Simulation summary

Ce₂Ir₃PdSi₄ (P-4m2); PBEsol; crystallographic density D_x: 10.61 g/cc; average nearest-neighbor distance: 2.548 Å; cell parameter a: 4.137 Å; lattice constant c: 9.839 Å; avg. NN distance at the Ce site (16 neighbors): 3.186 Å
SrMg₄Ge₃ (P4/mmm); MACE-MPA-0 (machine-learned potential); elastic constant C44: 26.81 GPa; Poisson's ratio (Hill): 0.245; polycrystalline longitudinal sound velocity: 4.821 km/s; isotropic aggregate V_S: 2.800 km/s; Debye temperature (elastic): 325.6 K